DFT results

[LDA] RuNi, (100) film, about 8 Å thick ({111} on the underlying cubic axes), with Rh for the outermost Ni: mean distance to the nearest neighbour = 2.519 Å, height between the outermost atoms = 7.166 Å, distance from a replaced site to the nearest atom of the rest of the film = 2.497 Å
[SevenNet-l3i5 (machine-learned potential)] InAlN₂ (space group P3m1, trigonal), Si replacing Al (Si_Al) (site 2 of 2), on 1 of 8 sublattice sites: substitution energy = 0.9 eV
[LDA] MnSb, film, in (101̄0) orientation,, ≈10 Å thick, Sb → P substitution at the outermost Sb sites: net magnetic moment = 1.5 μB per atom
[r²SCAN+rVV10+SOC] Hf₂SSe₂Te (space group P3m1, trigonal), neutral Hf self-interstitial (Hfᵢ), 24-site supercell, all Δμ = 0 relative to the elemental phases (remark: doubtful: it includes the strain energy of another functional's geometry): formation energy = -0.8 eV
[MACE-MPA-0+D3(BJ) (machine-learned potential)] Ga₄TeSe₂S (space group P3m1, trigonal), neutral Te on the S site (Te_S), 32-site supercell, all Δμ = 0 relative to the elemental phases: formation energy = 0.7 eV
[LAK] ZrN (space group P6₃/mmc, hexagonal), C replacing N (C_N), +0.8% biaxial strain in the (0001) plane, 1/18 doping: density of states within about 0.4 eV of the Fermi level = 0.245 states/eV per atom
[LDA] TiCuAl₂ (space group Pmn2₁, orthorhombic), (100) surface plane, film 4.1 angstroms in thickness: work function = 4.5 eV
[rVV10] MgSn₃O₄ (space group Amm2, orthorhombic): lattice constant a = 3.918 Å, lattice constant b = 7.692 Å, lattice constant c = 9.811 Å, density = 4.993 g/cm³, mean distance to the nearest neighbour = 2.129 Å, mean distance from Sn to its 4 nearest neighbours = 2.252 Å
[GGA-PBEsol] Fe2CoNi (space group Pmm2): lattice constant a = 3.468 Å, lattice constant b = 4.971 Å, lattice constant c = 7.502 Å
[GGA-PBE] SnSiC2 (space group P3m1): elastic constant C13 = 55.58 GPa, elastic constant C33 = 396.8 GPa, elastic constant C44 = 93.32 GPa
[LDA] InGaNAs (space group P3m1), (11-20) surface, 3.7 Å film: electron affinity = 3.9 eV
[GGA-PBEsol] CoPdNi (space group P3m1, trigonal), (112̄0) surface plane, film 5.2 angstroms in thickness: surface energy = 2.2 J/m²